A neutral In vacancy (next to 4 P) in In4NP3 in Amm2 (32-atom cell) was studied in TM (remark: doubtful: the moment doesn't fit the electron count, so bands are partly filled on this k-mesh), where its net μ_spin per cell equals 0.762 μB and its largest on-site spin moment equals 0.120 μB.

A neutral La-on-Ba antisite in Ba2LaRuO6 in P-1 (30-atom cell) was studied in r2SCAN (remark: not the ground state), where its net μ_spin per cell equals 8 μB and its largest on-site spin moment equals 1.665 μB.

Within MGGAC, the point defect Ba_Sr in CrO₆ScSr₃ in R-3c, No. 167 (16.7% Ba-doped) (remark: not the ground state) is found to have a net μ_spin per cell of 6 μB and a largest on-site spin moment of 2.783 μB.

The point defect Cr_Mg in rock-salt MgSe in Fm-3m, No. 225 (1-in-16 replacement) was studied in HSEsol, where its net μ_spin per cell equals 4 μB and its largest on-site spin moment equals 3.750 μB.

Mn2NiPd9Ga2 in Cm (close pair) was studied in r2SCAN (remark: doubtful), where its net μ_spin per cell equals 19.64 μB and its pair interaction energy (negative = attractive) equals -0.001 eV.

The point defect Ni_Ga in hexagonal GaN (1-in-18 replacement) was studied in r2SCAN, where its net μ_spin per cell equals 3 μB and its largest on-site spin moment equals 1.765 μB.

A neutral S vacancy (next to 2 Mo and 1 V) in V2ReMoS8 in Pmm2 (24-atom cell) was studied in HISS, where its net μ_spin per cell equals 2 μB and its largest on-site spin moment equals 1.459 μB.

The point defect Cd_Ni in BaNiO₃ in P6₃mc, No. 186 (1-in-6 replacement) was studied in PBEsol (remark: doubtful: the moment doesn't fit the electron count, so bands are partly filled on this k-mesh), where its net μ_spin per cell equals 1.851 μB and its largest on-site spin moment equals 0.173 μB.

Within MS-B86bl, the point defect Bi_Ge in Ge₂HfO₉Sr₃ in P-3m1, No. 164 (1-in-6 replacement) is found to have a net μ_spin per cell of 0.926 μB and a largest on-site spin moment of 0.223 μB.

Within PBEsol, the point defect In_Si in O₃SiZn in Pnma, No. 62 (25% In-doped) (remark: doubtful: the moment doesn't fit the electron count, so bands are partly filled on this k-mesh) is found to have a net μ_spin per cell of 0.864 μB and a largest on-site spin moment of 0.178 μB.

Within r2SCAN, the point defect N_H in AlCeH₂Ir in P6₃/mmc, No. 194 (1-in-12 replacement) (remark: doubtful) is found to have a net μ_spin per cell of 6.014 μB.

Within PBEsol, the point defect Co_Fe in FeS₆Ta₃ in P6₃22, No. 182 (1-in-4 replacement) (remark: doubtful) is found to have a net μ_spin per cell of 1.77 μB.

The point defect Zn_Bi (site 2 of 2) in Bi₂O₅Sr₂ in P2₁/m, No. 11 (1-in-8 replacement) was studied in optPBE-vdW, where its net μ_spin per cell equals 1 μB and its largest on-site spin moment equals 0.341 μB.

Within PBEsol, the point defect Co_Ge in orthorhombic GeMgN₂ in Pna2₁, No. 33 (25% Co-doped) is found to have a net μ_spin per cell of 1 μB and a largest on-site spin moment of 0.686 μB.

The point defect Va_In (q = 0) in CuIn₂LiSe₄ in I-42m, No. 121 (32-atom supercell) was studied in r2SCAN, where its net μ_spin per cell equals 2.956 μB and its largest on-site spin moment equals 0.236 μB.

The point defect K_Ba in Ba₃NiO₄ in R-3c, No. 167 (1-in-12 replacement) was studied in PBEsol, where its net μ_spin per cell equals 9 μB and its largest on-site spin moment equals 1.356 μB.